Compound	Space group	System	Functional	Remark	Ionization potential (IP) [eV]
WSTe	-	Bi_Te defect in a sheet, on 1 of 12 sublattice sites	HISS	doubtful	5.34
(11-20) CaAlAsO surface	No. 186	5.8 Å thick	HSE06	-	5.01
SbSeCl	No. 186	sheet, 2L	rVV10	doubtful	6.91
(100) Pb₂HgS₃ surface	No. 12	18.0 Å thick	HSE06	-	4.79